| Formula | Case | Theory | Remark | net Bader charge of the titanium atom under attack [e] | Leaving O Bader charge [e] | Bader charge on the N atom of the molecule [e] | QTAIM charge of the transferred H atom [e] |
|---|---|---|---|---|---|---|---|
| amorphous TiO2 | reaction Ti-O + NH3 → Ti-NH2 + H-O of one molecule with one Ti-O bond, at one 2.02 Å bond picked as typical, with the attacked Ti bonded to 6 O, and the leaving O to 3 Ti at angles of 109° and 129° to the bond, in the product | r2SCAN+rVV10 | a learned potential made the glass; other bonds change too; the attacked bond doesn't fully break | 2.29 | -1.28 | -1.35 | 0.63 |